Computed values

According to r2SCAN+rVV10 with HSE06 band edges, a Pt(110) [Fm$\bar{3}$m]/Ag$_2$O(110) [Pn$\bar{3}$m] stack (remark: this method failed a lab check: a barrier's change between two metals on one substrate) has an electron barrier of 0.393 eV and a hole barrier of 0.637 eV. At the r2SCAN with HSE06 band edges level, the Sc/BP(001) metal-semiconductor junction (remark: this method failed a lab check: a barrier's change between two contacts on one III–V crystal; this method failed a lab check: a barrier's change between two nitrides or other such compounds on Si or Ge) shows an electron barrier of 1.00 eV and a hole barrier of 0.947 eV. According to r2SCAN+rVV10 with HSE06 band edges, a Zr$_2$Ni(110) [I4/mcm]/Sr$_2$ZnN$_2$(001) [I4/mmm] stack, lattice match 3 (remark: this method failed a lab check: a barrier's change between two metals on one substrate) has an electron barrier of 0.221 eV and a hole barrier of 1.40 eV. At the r2SCAN+rVV10 with HSE06 band edges level, a Cu$_3$Au(111) [Pm$\bar{3}$m]/BeAl$_2$O$_4$(100) [Pnma] stack (remark: this method failed a lab check: a barrier's change between two metals on one substrate) shows an electron barrier of 5.41 eV and a hole barrier of 3.00 eV. At the r2SCAN+rVV10 with HSE06 band edges level, an YSi$_2$(101) [I4$_1$/amd]/MgSiN$_2$(100) [Pna2$_1$] stack (remark: this method failed a lab check: a barrier's change between two metals on one substrate) shows an electron barrier of 2.95 eV and a hole barrier of 2.64 eV. At the r2SCAN+rVV10 with HSE06 band edges level, a Co(111) [Fm$\bar{3}$m]/La$_2$O$_3$(0001) [P$\bar{3}$m1] stack (remark: this method failed a lab check: a barrier's change between two metals on one substrate) shows an electron barrier of 1.78 eV and a hole barrier of 3.49 eV. At the r2SCAN with HSE06 band edges level, RuO2 on AlAs(110) (remark: this method failed a lab check: a barrier's change between two contacts on one III–V crystal; this method failed a lab check: a barrier's change between two nitrides or other such compounds on Si or Ge) shows an electron barrier of 0.905 eV and a hole barrier of 1.09 eV. According to r2SCAN+rVV10 with HSE06 band edges, Fm-3m Al(110) on P2/c GdTaO4(001), fit 2 (remark: this method failed a lab check: a barrier's change between two metals on one substrate; 4f levels left out) has an electron barrier of 0.632 eV and a hole barrier of 4.97 eV.